Computed values

At the r²SCAN+D3(BJ) level, fluorite-type silica shows a mass per unit volume of 4.323 g/cm^3, a mean distance to the closest neighbouring atom of 1.957 Å, a lattice parameter a of 4.520 Å and an average Si-site bond length (8 nearest neighbors) of 1.957 Å. As measured, SiO2 (amorphous, fused quartz) has a density of 2200 kg/m³ (298 K). At the r²SCAN+D4 level, SeO2 [Pmc21] (+1.5% biaxial strain in the (100) plane) shows a median optical excitation energy of 7.489 eV. According to PBEsol, intermetallic Mo$_4$VCo$_5$ [P4/mmm] (at the lattice parameters of Nb$_4$VCo$_5$) has a density of states within about 0.2 eV of the Fermi energy of 0.981 states/eV per atom and a spin polarisation of the electronic states near the Fermi level of 20.51 %. According to r2SCAN, pyrite-type GeN2 [Pa-3] (-0.5% biaxial strain in the (001) plane) has a theoretical lowest direct band-gap energy E$_{dir}$ of 3.486 eV. According to SevenNet-0 (machine-learned potential), the cesium magnesium arsenide Cs$_4$MgAs$_2$ [R$\bar{3}$m] has a cell volume per atom of 50 Å^3/atom. According to HISS, C$_{14}$H$_{26}$PdO$_6$ [P$\bar{1}$] has a theoretical lowest direct band-gap energy E$_{dir}$ of 4.633 eV. At the rev-vdW-DF2 level, the tungsten tin selenide WSn$_3$Se$_8$ [P3m1] (remark: doubtful: the average over energy may be far from the value at the Fermi level itself, and can even change the other way) shows a density of states within about 0.4 eV of the Fermi energy of 0.274 states/eV per atom. According to PBEsol, intermetallic YPd [Cmcm] has a transverse elastic wave velocity in the polycrystal of 2.001 km s⁻¹ and a Debye temperature Θ$_D$ from the average sound velocity of 240.6 K.